Calculated properties

Task: estimate the PET-OMAD-S (machine-learned potential) result for TaNb2B2 (space group P4/mbm) (+4.5% biaxial strain in the (001) plane).
Answer: E_strain 65.60 meV/atom and average in-plane stress (tensile positive) 17.91 GPa

Q: What does DFT (PBE) give for GeSi9 (space group R3m) (remark: doubtful: the k-points may have missed a band edge, or a crossing of bands)?
A: The CBM effective mass is 0.28 m_e.